Calculated properties

Task: estimate the ωB97X-D3(BJ) result for gaseous OsO2F⁻ (singlet, anion of: fluorodioxoosmium).
Answer: mode 1 harmonic frequency (6 modes sorted low to high) 176 cm-1, mode 2 harmonic frequency (6 modes sorted low to high) 232 cm-1, mode 3 harmonic frequency (6 modes sorted low to high) 277 cm-1, mode 4 harmonic frequency (6 modes sorted low to high) 580 cm-1, mode 5 harmonic frequency (6 modes sorted low to high) 936 cm-1 and mode 6 harmonic frequency (6 modes sorted low to high) 1040 cm-1

Task: estimate the rev-vdW-DF2//r²SCAN+rVV10 result for CO adsorbed on Si(100)-(2×1), with one OH and one H on each dimer, and every OH on the same side of the row (coverage 0.85 per nm², intact) (remark: not checked against measurements; at best metastable, as a reacted form is lower in r2SCAN+rVV10).
Answer: E<sub>ads</sub> (negative for stable adsorption) -0.21 eV

Task: estimate the r²SCAN+rVV10 result for the reaction MoO2Cl2 → MoO2Cl* + Cl* at a full inhibitor layer of bis(dimethylamino)dimethylsilane (bound by SiMe2(NMe2)2 → SiC6H17N2* + ½ H2; 2.0 per nm²), less one molecule per cell, on clean Mo(110) surface (1.54 nm² surface unit cell) (remark: not checked against measurements).
Answer: ΔE<sub>rxn</sub> (separated reactants → adsorbed products) -5.49 eV

Q: What does dielectric-dependent range-separated hybrid r²SCAN give for interstitial tungsten within the layer of free-standing single-layer 2H-WSe<sub>2</sub> (remark: a charge is only barely stable)?
A: The charge state with the lowest formation energy at midgap E<sub>F</sub> is 0.00 e, the upper limit of the stable charge-state range is 2 e and the most negative thermodynamically stable charge is -1 e.